Calculated properties

r²SCAN on HSE06 geometries predicts that the complex formed by a substitutional Ti impurity at the Al site and a substitutional Ge impurity at the Al site in aluminum nitride (AlN) (charge -1, spin 1/2, about Cs symmetry, nucleus: N with 3 Al at 1.80 to 2.00 Å and 1 Ti at 1.88 Å, 1.88 Å from the atom with the most spin) (remark: in a test radical the isotropic part was over 25% off the all-electron value) has a ¹⁴N isotropic hyperfine coupling constant of -4.36 MHz and a ¹⁴N dipolar HFCC A_dip (A∥ = A_iso + 2A_dip) of -0.53 MHz.